Computed values

## AlGaIn2Se6 (110) (space group C2/c), 8.7 Å thick film
HSEsol results
remark: doubtful: it includes the strain energy of another functional's geometry
surface energy per unit area: 0.35 J m-2